Calculated properties

Formula; Symmetry; Method; Plasma frequency [eV]; Rms Fermi velocity [×10⁵ m/s]; Resistivity times mean free path [×10⁻¹⁶ Ω m²]; Lowest plasma frequency [eV]; Highest plasma frequency [eV]; Resistivity times mean free path along best axis [×10⁻¹⁶ Ω m²]
strontium indium oxide Sr₃InO; P6₃/mmc; r²SCAN+rVV10; 2.04; 3.36; 42.9; 1.81; 2.45; 31.4
Al₂Co₂FeIrMn₂; P4̄m2; r2SCAN meta-GGA; 2.52; 2.60; 21.8; 2.47; 2.61; 21.3